First-principles data

At the transition-state theory on rev-vdW-DF2//r2SCAN+rVV10 level, the reaction Hf(MeCp)2Me(OMe) → Hf(MeCp)2(OMe)* + Me* (opening one of the surface's Si-O bonds; Hf(MeCp)2Me(OMe) = methoxo(methyl)bis(methylcyclopentadienyl)hafnium) on SiO₂ (amorphous, dried, strained exposed Si, 1.4 free OH/nm²) (in-plane cell area 1.45 nm², pressure of the gas 10 Pa) (remark: this method missed its lab check on sticking probabilities; a higher saddle may lie on the way; one patch of a glass that a learned potential made; the slab has a lower form) shows a log10 of the net rate per site in s⁻¹, ignoring competing reactions (150 °C) of 3.5, a log10 of the net rate per site in s⁻¹, ignoring competing reactions (250 °C) of 3.4, a log10 of the net rate per site in s⁻¹, ignoring competing reactions (350 °C) of 2.2 and a log10 of the net rate per site in s⁻¹, ignoring competing reactions (450 °C) of 1.2. According to transition-state theory on ωB97M-V//r2SCAN+rVV10, the reaction [C4H9S]* + Ru(tmm)(CO)3 → [C4H9S]Ru(tmm)(CO)2* + CO (Ru(tmm)(CO)3 = tricarbonyl(trimethylenemethane)ruthenium) at a full inhibitor layer of butanethiol (bound by BuSH → C4H9S* + H*; 0.8 per nm²) on HfO₂ (amorphous, bare surface) (in-plane cell area 1.19 nm², pressure of the gas 10 Pa) (remark: not checked against measurements; an unconfirmed saddle; one patch of a glass that a learned potential made; with estimated vibrations) has a log10 of the net rate per site in s⁻¹, ignoring competing reactions (150 °C) of -7.5, a log10 of the net rate per site in s⁻¹, ignoring competing reactions (250 °C) of -5.3 and a log10 of the net rate per site in s⁻¹, ignoring competing reactions (350 °C) of -4.5. According to transition-state theory on rev-vdW-DF2//r2SCAN+rVV10, the reaction Mo(CO)6 → Mo(CO)5* + CO* at a full inhibitor layer of methanethiol (bound by MeSH → CH3S* + ½ H2; 6.2 per nm²), less one molecule per cell, on clean TiN(100) (in-plane cell area 1.78 nm², pressure of the gas 10 Pa) (remark: not checked against measurements; the product can fall back, so it assumes a further step that takes 1 s; with estimated vibrations) has a log10 of the net rate per site in s⁻¹, ignoring competing reactions (150 °C) of -22.1, a log10 of the net rate per site in s⁻¹, ignoring competing reactions (250 °C) of -20.9 and a log10 of the net rate per site in s⁻¹, ignoring competing reactions (350 °C) of -20.1. According to transition-state theory on r2SCAN+rVV10, the reaction C5H15N2Si* → CH3* + C4H12N2Si* at a full inhibitor layer of tris(dimethylamino)(methyl)silane (bound by SiMe(NMe2)3 → SiC5H15N2* + C2H6N*; 1.3 per nm²) on bare W(110) (1.48 nm² cell) (remark: this method missed its lab check on layers' densities and losses; a higher saddle may lie on the way; faster ways of decomposing weren't searched; the product can fall back, so it assumes a further step that takes 1 s; the products may lie far above their lowest places; with estimated vibrations) has a log10 of the net rate per site in s⁻¹, ignoring competing reactions (150 °C) of -13.3, a log10 of the net rate per site in s⁻¹, ignoring competing reactions (250 °C) of -10.9, a log10 of the net rate per site in s⁻¹, ignoring competing reactions (350 °C) of -9.2 and a log10 of the net rate per site in s⁻¹, ignoring competing reactions (450 °C) of -8.0. According to transition-state theory on rev-vdW-DF2//r2SCAN+rVV10, the reaction [CH3O3S]* + Ru(tmm)(CO)3 → [CH3O3S]Ru(tmm)(CO)2* + CO (Ru(tmm)(CO)3 = tricarbonyl(trimethylenemethane)ruthenium) at a full inhibitor layer of methanesulfonic acid (bound by MeSO3H → CH3SO3* + ½ H2; 5.4 per nm²) on clean copper (111) surface (in-plane cell area 1.48 nm², pressure of the gas 10 Pa) (remark: not checked against measurements; an unconfirmed saddle; the reference layer relaxed to a lower form; with estimated vibrations) has a log10 of the net rate per site in s⁻¹, ignoring competing reactions (150 °C) of -19.8, a log10 of the net rate per site in s⁻¹, ignoring competing reactions (250 °C) of -16.3 and a log10 of the net rate per site in s⁻¹, ignoring competing reactions (350 °C) of -13.8. At the transition-state theory on r2SCAN+rVV10 level, the reaction C4H11O3Si* + H2 → Si(nBu)(OH)3 + H* at a full inhibitor layer of butyltrihydroxysilane (bound by Si(nBu)(OH)3 → SiC4H11O3* + ½ H2; 5.1 per nm²) on clean ruthenium (0001) surface (in-plane cell area 1.57 nm², pressure of the gas 10 Pa) (remark: this method missed its lab check on layers' densities and losses; other bonds change too) shows a log10 of the net rate per site in s⁻¹, ignoring competing reactions (150 °C) of -10.8, a log10 of the net rate per site in s⁻¹, ignoring competing reactions (250 °C) of -6.3, a log10 of the net rate per site in s⁻¹, ignoring competing reactions (350 °C) of -3.3 and a log10 of the net rate per site in s⁻¹, ignoring competing reactions (450 °C) of -1.2. At the transition-state theory on optB88-vdW//r2SCAN+rVV10 level, the reaction O-H* + Hf(NMe2)4 → O-Hf(NMe2)3* + HNMe2 (Hf(NMe2)4 = tetrakis(dimethylamido)hafnium) at a full inhibitor layer of 3-hexyne (bound by hexyne + H* → C6H11*; 2.7 per nm²), less one molecule per cell, on amorphous MoO₃ surface bearing 4.1 OH groups per square nanometer, a model of the native oxide on Mo metal (in-plane cell area 1.46 nm², pressure of the gas 10 Pa) (remark: not checked against measurements; a surface atom is drawn up, over an unknown barrier; from a constrained structure, not a true saddle; one patch of a glass that a learned potential made; with estimated vibrations) shows a log10 of the net rate per site in s⁻¹, ignoring competing reactions (150 °C) of 4.1, a log10 of the net rate per site in s⁻¹, ignoring competing reactions (250 °C) of 4.1 and a log10 of the net rate per site in s⁻¹, ignoring competing reactions (350 °C) of 4.0. At the transition-state theory on rev-vdW-DF2//r2SCAN+rVV10 level, the reaction Si(OH)(OtBu)3 → Si(OtBu)3* + OH* (Si(OH)(OtBu)3 = tris(tert-butoxy)(hydroxy)silane) at a full inhibitor layer of butanethiol (bound by BuSH → C4H9S* + ½ H2; 5.9 per nm²), less one molecule per cell, on clean molybdenum (110) surface (in-plane cell area 1.54 nm², pressure of the gas 10 Pa) (remark: not checked against measurements; a structure isn't fully relaxed; a surface atom is drawn up, over an unknown barrier; from a constrained structure, not a true saddle; the final products' energy is unknown; with estimated vibrations) shows a log10 of the net rate per site in s⁻¹, ignoring competing reactions (150 °C) of -86.8, a log10 of the net rate per site in s⁻¹, ignoring competing reactions (250 °C) of -70.9 and a log10 of the net rate per site in s⁻¹, ignoring competing reactions (350 °C) of -60.1.